Simulation summary

VCr2MnCa2O8 [Pc]; r2SCAN+U; G-modulus: 101 GPa; E: 256 GPa
BiBaSbO6 [P312]; r²SCAN; magnetization M: 0.00 Bohr magnetons per atom
LuRbCs2H6 [Fm-3m]; HSE06; theoretical VBM–CBM gap: 3.96 eV
potassium amide [P2_1/m]; vdW-DF3-opt2; density: 1.78 g/cm³; energy relative to the most stable decomposition products: -79 meV per atom; vs observed: density = 1.62 g/cm³
CaBa2H6 [Fm-3m], (111) facet; r²SCAN; ionisation energy: 4.55 eV
PdIrNi6 [Fm-3m]; r²SCAN; G-modulus: 96 GPa; E: 250 GPa
Mg4BaTe5 [P2_13]; r2SCAN+rVV10; density: 4.16 g/cm³; energy relative to the most stable decomposition products: 59 meV per atom; E_coh: 3.39 eV per atom
AlGa4AgTi2 [P4/mmm]; r²SCAN; density: 6.78 g/cm³; E_coh: 3.73 eV per atom; DOS at the Fermi level: 0.37 per eV per atom
Mo2WV2O12 [P2_1/c], (001) facet; r2SCAN+rVV10; ionisation energy: 5.98 eV
V6Sr4Ba6O25 [P3]; r²SCAN; theoretical VBM–CBM gap: 2.69 eV
Ir7Er3BaSi7 [P4/nmm]; r²SCAN; density: 11.09 g/cm³; DOS at the Fermi level: 0.345 per eV per atom
ordered ZnBeSe0.5S1.5 [Pmn2_1], carriers: holes; HSE06 with spin-orbit coupling where it matters, averaged at 300 K, over all directions; average effective mass of holes with the HSE06 hybrid functional: 0.68 m_0